Simulation summary

HSE06 run on regular O atom (as a self-trapping site) near the interface of amorphous HfO2 on amorphous In3GaZn2O8, 1.3 Å into the amorphous In3GaZn2O8 from interface 1, at a site bonded to 1 Hf + 2 In (remark: one site in one model; the glass itself may hold the carrier; this method missed its lab check) finished: E(+2/0) − EV, with EV of amorphous In3GaZn2O8 = 0.17 eV, trap depth below the conduction band of amorphous In3GaZn2O8, +2/0 transition = 2.09 eV, E(+2/0) − EV, with EV of amorphous HfO2 = 0.53 eV, trap depth below the conduction band of amorphous HfO2, +2/0 transition = 5.02 eV